DFT results

DFT-r2SCAN gives Nb2FePtSn2 (space group #122) an electronic permittivity of 22.5, an ionic permittivity of 15.3, a refractive index of 4.74, a birefringence of 0.038, a reflectance below the gap of 0.425 and an electronic polarisability of 23.8 Å³ per formula unit.